Simulation summary

Calculations on Sc2InN (space group R-3m) with RPA@r²SCAN yield a formation enthalpy of -1.23 eV/atom.

With SevenNet-l3i5 (machine-learned potential), we obtain for BaCoZn3 (space group Pm-3m) a formation enthalpy of -0.07 eV/atom.